Calculated properties

With PBEsol, we obtain for LaAgZn2 [Fm-3m] (on the lattice of ZrAgZn2) a DOS within ~0.2 eV of EF of 0.268 states/eV per atom and a mean Fermi velocity ⟨vF⟩ of 5.861 10⁵ m/s.

Calculations on Zr2I5F [Amm2] with LDA yield a DOS within ~0.2 eV of EF of 0.268 states/eV per atom.

Calculations on Ir3Te2 [R32] with mBEEF yield a DOS within ~0.2 eV of EF of 0.651 states/eV per atom.

Calculations on the indium telluride In2Te [Cmcm] (at 2 GPa) with LDA yield a DOS within ~0.2 eV of EF of 0.426 states/eV per atom.

With r2SCAN, we obtain for the Mo-V compound Mo5V [C2/m] a DOS within ~0.2 eV of EF of 0.515 states/eV per atom.

With PBEsol, we obtain for the calcium cobalt antimonide CaCoSb2 [P4/nmm] a DOS within ~0.2 eV of EF of 0.515 states/eV per atom, a spin polarisation in the vicinity of the Fermi level of 11.34 % and a maximum site-projected spin moment of 0.588 μ_B.

With r2SCAN, we obtain for MnP-type palladium monosilicide a DOS within ~0.2 eV of EF of 0.232 states/eV per atom, a Voigt–Reuss–Hill shear modulus of 70.37 GPa, a VRH Young's modulus of 184.6 GPa, a νH of 0.311, a longitudinal wave velocity of the polycrystalline aggregate of 5.829 km s⁻¹ and a transverse wave speed cT in a polycrystalline solid of 3.050 km s⁻¹.

Calculations on the magnesium aluminum silicide Mg2AlSi2 [Immm] (-0.8% uniaxial strain along [010]) with v2-sregTM yield a DOS within ~0.2 eV of EF of 0.336 states/eV per atom.

Calculations on the lanthanum nickel arsenide LaNiAs2 [P4/nmm] (-1% biaxial strain in the (001) plane) with PBEsol yield a DOS within ~0.2 eV of EF of 0.767 states/eV per atom, a strain energy of 1.653 meV atom⁻¹ and an avg. in-plane stress (+ = tension) of -1.197 GPa.

With PBEsol, we obtain for the Sc-Li-Zn compound Sc4Li3Zn [P4/mmm] a DOS within ~0.2 eV of EF of 1.345 states/eV per atom, a Voigt–Reuss–Hill shear modulus of 22.31 GPa, a VRH Young's modulus of 57.25 GPa, a second-order elastic constant C11 of 64.91 GPa, a second-order elastic constant C12 of 38.76 GPa and a second-order elastic constant C13 of 35.43 GPa.

Calculations on LaZrPd6 [P4/mmm] (+1.5% uniaxial strain along [100], other dimensions held) with rSCAN yield a DOS within ~0.2 eV of EF of 0.185 states/eV per atom.

With AM05, we obtain for the strontium palladium nickel silicide SrPdNiSi5 [Imm2] (on the lattice of SrPdNiGa5) a DOS within ~0.2 eV of EF of 0.363 states/eV per atom.

With r2SCAN, we obtain for the Co-Cu-Al compound CoCu3Al2 [P4mm] a DOS within ~0.2 eV of EF of 0.352 states/eV per atom.

With LDA, we obtain for W2B (ditungsten boride) [I4/mcm] (-0.75% uniaxial strain along [001]) a DOS within ~0.2 eV of EF of 0.596 states/eV per atom.

Calculations on the Fe-Co-Ga compound FeCo4Ga3 [Pmmm] with PBEsol yield a DOS within ~0.2 eV of EF of 0.501 states/eV per atom, a spin polarisation in the vicinity of the Fermi level of 31.25 % and a maximum site-projected spin moment of 2.752 μ_B.

With PBEsol, we obtain for auricupride (Cu3Au) a DOS within ~0.2 eV of EF of 0.296 states/eV per atom and a mean Fermi velocity ⟨vF⟩ of 8.492 10⁵ m/s.

Calculations on Ge5Si4C [Imm2] (+1% biaxial strain in the (001) plane, other dimensions held) with r2SCAN yield a DOS within ~0.2 eV of EF of 0.056 states/eV per atom, a strain energy of 2.488 meV atom⁻¹ and an avg. in-plane stress (+ = tension) of 2.143 GPa.

With PBEsol, we obtain for the Mg-Y-Ir compound MgYIr4 [F-43m] a DOS within ~0.2 eV of EF of 0.918 states/eV per atom, a Voigt–Reuss–Hill shear modulus of 70.68 GPa, a VRH Young's modulus of 191.2 GPa, a second-order elastic constant C11 of 270.6 GPa, a second-order elastic constant C12 of 188.2 GPa and a second-order elastic constant C44 of 101.5 GPa.

Calculations on CuPt-ordered In2AsSb (at 6 GPa) with PBEsol yield a DOS within ~0.2 eV of EF of 0.028 states/eV per atom.

Calculations on the Ca-Co compound Ca8Co [Fm-3m] (+1.5% uniaxial strain along [110], other dimensions held) with GAM (remark: doubtful) yield a DOS within ~0.2 eV of EF of 0.937 states/eV per atom.

With LDA, we obtain for HfAuAg4 [F-43m] (on the lattice of HfAuCu4) a DOS within ~0.2 eV of EF of 0.547 states/eV per atom.

Calculations on GeSeTe [P21/m] with LDA+SOC yield a DOS within ~0.2 eV of EF of 0.103 states/eV per atom.

Calculations on CoNi3Cu4 [P-4m2] with LDA yield a DOS within ~0.2 eV of EF of 1.109 states/eV per atom, a spin polarisation in the vicinity of the Fermi level of -63.95 %, a Voigt–Reuss–Hill shear modulus of 84.19 GPa, a VRH Young's modulus of 224.1 GPa, a second-order elastic constant C11 of 282.7 GPa and a second-order elastic constant C12 of 186.7 GPa.

Calculations on the Zr-Ti-Ir compound Zr3Ti3Ir2 [R32] with r2SCAN yield a DOS within ~0.2 eV of EF of 1.157 states/eV per atom.

Calculations on γ′-Co3Ta (+1.5% shear strain between [001] and [110]) with PBEsol yield a DOS within ~0.2 eV of EF of 0.993 states/eV per atom, a mean Fermi velocity ⟨vF⟩ of 2.521 10⁵ m/s, a strain energy of 1.547 meV atom⁻¹ and a shearing stress (τ) of 2.846 GPa.

Calculations on AlIn2As2Sb [P-3m1] with HSE06 yield a DOS within ~0.2 eV of EF of 0.353 states/eV per atom.

Calculations on the barium iridium platinum oxide Ba2IrPtO6 [P-3m1] with PBEsol yield a DOS within ~0.2 eV of EF of 0.850 states/eV per atom.

With r2SCAN, we obtain for the calcium aluminum gallium nitride Ca2AlGaN2 [P4mm] (on the lattice of Ca2InGaN2) (remark: doubtful: the k-mesh, or the interpolation on it, may be too coarse) a DOS within ~0.2 eV of EF of 0.136 states/eV per atom.

Calculations on the Nb-Ru-In compound Nb3Ru4In [R-3m] (+1.5% biaxial strain in the (0001) plane, other dimensions held) with HSE06 yield a DOS within ~0.2 eV of EF of 0.743 states/eV per atom, a strain energy of 12.23 meV atom⁻¹ and an avg. in-plane stress (+ = tension) of 7.748 GPa.

Calculations on Co4Ni3 [I4/mmm] with LDA yield a DOS within ~0.2 eV of EF of 1.181 states/eV per atom, a spin polarisation in the vicinity of the Fermi level of -71.70 % and a maximum site-projected spin moment of 1.590 μ_B.

With optB86b-vdW, we obtain for the Ta-Hf-Cr-Mo compound TaHf2Cr4Mo [Pmmm] (on the lattice of TaNb2Cr4Mo) a DOS within ~0.2 eV of EF of 1.132 states/eV per atom.

With OFR2, we obtain for the Ta-Au compound TaAu5 [P4/mmm] (+1.5% uniaxial strain along [100], other dimensions held) a DOS within ~0.2 eV of EF of 0.444 states/eV per atom, a strain energy of 2.569 meV atom⁻¹ and a uniaxial stress (tension positive) of 3.274 GPa.